Task: estimate the r2SCAN+rVV10 result for Ge (110) (Fd-3m) deposited on TiCoSb (110) (F-43m).
Answer: work of separation 2.90 J/m², shortest distance across 2.32 Å and interface dipole 0.376 eV

Task: estimate the HSE06 + spin-orbit coupling result for the AlxGa1−xN (x = 0.125)–In0.0625Al0.1875Ga0.75N heterointerface, strained to GaN (0001) (remark: this method failed a lab check: barrier for holes).
Answer: hole barrier from the first layer into the second -0.0513 eV

Q: What does DFT (r2SCAN) give for W3In on top of a-SiO2 (remark: a learned potential made the glass)?
A: The effective work function is 4.10 eV, the work function of the parted electrode is 4.28 eV and the unrelaxed work of separation is 0.264 J/m².

Q: What does r2SCAN with HSE06 band edges give for WSi2 on top of SiGe (100)?
A: The electron barrier is 0.670 eV and the hole barrier is 0.365 eV.

Q: What does r2SCAN+rVV10 give for MgAl2Se4 (0001) (R-3m) deposited on GaAs (111)B (F-43m)?
A: The work of separation is 0.306 J/m², the shortest distance across is 2.59 Å and the interface dipole is -0.984 eV.

Q: What does r2SCAN+rVV10 with HSE06 band edges give for P42/nmc HfO2(100) on F-43m VFeSb(110), fit 2?
A: The valence offset (film less substrate) is -3.56 eV and the conduction offset (film less substrate) is 1.30 eV.

Task: estimate the r2SCAN+rVV10 result for TiAl (110) (P4/mmm) deposited on TeO2 (100) (P41212) (remark: this method failed a lab check: work of separation).
Answer: work of separation 4.76 J/m²

Task: estimate the r2SCAN+rVV10 result for Ni3Sn4 (100) (C2/m) deposited on SnWO4 (100) (Pnna).
Answer: shortest distance across 1.92 Å and interface dipole -0.563 eV

Task: estimate the r2SCAN+rVV10 with HSE06 band edges result for KCl (100) (Fm-3m)/Cs2S (001) (Pnma).
Answer: valence offset (film less substrate) -3.27 eV and conduction offset (film less substrate) 0.103 eV

Q: What does r2SCAN+rVV10 with HSE06 band edges give for BaAgSb (0001) (P63/mmc)/Si (111) (Fd-3m), coincidence cell 2?
A: The valence offset (film less substrate) is 1.15 eV and the conduction offset (film less substrate) is 0.393 eV.

Q: What does HSE06 + spin-orbit coupling give for the AlAs1−xPx (x = 0.1875)–In0.125Al0.1875Ga0.6875As heterointerface, strained to GaAs (001)?
A: The electron barrier from the first layer into the second is 0.0284 eV, the hole barrier from the first layer into the second is -0.604 eV, the calculated first layer's gap is 1.96 eV and the calculated second layer's gap is 1.38 eV.

Q: What does r2SCAN+rVV10 give for LiPd (10-11) (P-6m2) deposited on KO (110) (Cmce), coincidence cell 3 (remark: this method failed a lab check: work of separation)?
A: The work of separation is 0.809 J/m².

Task: estimate the r2SCAN+rVV10 result for In (101) (I4/mmm) deposited on Cu (111) (Fm-3m).
Answer: work of separation 2.07 J/m², shortest distance across 2.58 Å and contact potential -0.940 eV

Task: estimate the r2SCAN+rVV10 with HSE06 band edges result for a Cu (100) (Fm-3m) contact to Ba4As2O (001) (I4/mmm) (remark: this method failed a lab check: a barrier's change between two metals on one substrate).
Answer: electron barrier 0.0515 eV and hole barrier 1.08 eV

Task: estimate the r2SCAN+rVV10 with HSE06 band edges result for F-43m ZnSe(100) on I-42m Cu2CdGeSe4(001).
Answer: valence offset (film less substrate) 0.0128 eV and conduction offset (film less substrate) 1.53 eV

Q: What does r2SCAN+rVV10 with HSE06 band edges give for monolayer PdS2 on a Cd (0001) electrode (remark: this method failed a lab check: a barrier's change between two contacts, against spectra)?
A: The electron barrier is 0.436 eV and the hole barrier is 1.80 eV.